Simulation summary

Q: What does r2SCAN meta-GGA give for CoLa2SrBaTe2O12 (R3)?
A: The formation energy from the elements is -2.4 eV atom⁻¹.

Q: What does rev-vdW-DF2 give for Al2GaSe3 (C2/m)?
A: The formation energy from the elements is -0.7 eV atom⁻¹.

Task: estimate the optB88-vdW result for AlBNSb (P3m1) (remark: doubtful: it includes the strain energy of another functional's geometry).
Answer: formation energy from the elements 0.1 eV atom⁻¹

Task: estimate the GGA-PBEsol result for VAu3S3Te (R3m).
Answer: formation energy from the elements -0.3 eV atom⁻¹